manganese iron cobalt arsenide (Mn<sub>2</sub>FeCoAs<sub>8</sub>) (space group C2/m, monoclinic) was studied in r2SCAN (remark: doubtful: it relaxed to a cell whose proportions differ from the given one's by over 8%), where its E<sub>form</sub> equals -0.22 eV atom⁻¹.
Re<sub>2</sub>S<sub>2</sub>TeSe (space group Imm2, orthorhombic) was studied in MACE-MPA-0 (machine-learned potential), where its bulk modulus B<sub>0</sub> equals 84 GPa.
BSi<sub>2</sub>As (space group I-42d, tetragonal) ((001) in-plane biaxial strain of -0.75%) was studied in HSE06, where its frequency of the lowest Γ-point optical mode (negative values denote imaginary frequencies) equals 156.8 cm-1.
Within PBEsol, Al<sub>2</sub>Co intermetallic (space group P4/mmm, tetragonal) is found to have a polycrystalline transverse sound velocity of 4.296 km/s and a Θ<sub>D</sub> (elastic) of 581.5 K.
Within PET-OMat-S (machine-learned potential), VMn<sub>3</sub>Ge<sub>2</sub>C<sub>2</sub> (space group P3m1, trigonal) is found to have a cell volume per atom of 11.4 A^3/atom.
AgBS<sub>2</sub> (space group P2<sub>1</sub>, monoclinic) was studied in LDA, where its E<sub>form</sub> equals -0.29 eV atom⁻¹.
Within MN12-L, Ta<sub>2</sub>SiGe (space group Amm2, orthorhombic) (remark: doubtful) is found to have an average v<sub>F</sub> of 5.092 10⁵ m/s.
BaNiZnAs2 (space group I-4m2) was studied in r2SCAN, where its e-ph resistivity at 300 K (I ∥ ab) equals 45.22 μΩ cm, its c-axis ρ<sub>e</sub>-ph at 300 K equals 108.2 μΩ cm, its λ<sub>ep</sub> equals 0.766 and its electron mean free path (EMFP) at 300 K equals 3.043 nm.
Within HSE06, lithium oxide (Li<sub>2</sub>O) (space group P4<sub>2</sub>/mnm, tetragonal) ((110) in-plane biaxial strain of -1.2%) is found to have a calculated smallest direct gap of 5.163 eV.
Within PBEsol, scandium gallium aluminum nitride (Sc<sub>2</sub>GaAlN<sub>4</sub>) (space group I-4, tetragonal) ((001) in-plane biaxial strain of +2.4%) is found to have a calculated smallest direct gap of 2.945 eV.
CoPt<sub>2</sub>Cu intermetallic (space group C2/m, monoclinic) was studied in PBEsol, where its cell volume per atom equals 13.2 A^3/atom.
lead zinc oxide (Pb<sub>2</sub>ZnO<sub>3</sub>) (space group Immm, orthorhombic) was studied in HSE06 (remark: without LO-TO splitting), where its highest phonon wavenumber at q = 0 (without LO–TO splitting) equals 546 cm-1.
CsSnAlF6 (space group P1) was studied in PBEsol, where its polycrystalline shear modulus in the Voigt-Reuss-Hill approximation equals 11.02 GPa, its aggregate Young's modulus Y (VRH) equals 28.21 GPa, its polycrystalline Poisson's ratio ν (Hill average) equals 0.280, its longitudinal wave speed c<sub>L</sub> in a polycrystal equals 2.961 km/s and its polycrystalline transverse sound velocity equals 1.636 km/s.
Within SCAN+rVV10, scheelite SrWO4 (space group I41/a) is found to have a cell volume per atom of 14.5 A^3/atom.
strontium scandium bismuth oxide (Sr<sub>2</sub>ScBiO<sub>6</sub>) (space group R-3, rhombohedral) was studied in HSE06 (remark: doubtful), where its hole conductivity effective mass (directional harmonic mean) equals 1.149 mₑ.
barium hafnium sulfide (BaHfS<sub>3</sub>) (space group R-3c, rhombohedral) was studied in MACE-MPA-0 (machine-learned potential), where its single-crystal elastic constant C11 equals 87.03 GPa, its single-crystal elastic constant C12 equals 88.12 GPa, its single-crystal elastic constant C13 equals 47.90 GPa, its single-crystal elastic constant C33 equals 103.1 GPa and its single-crystal elastic constant C44 equals -28.56 GPa.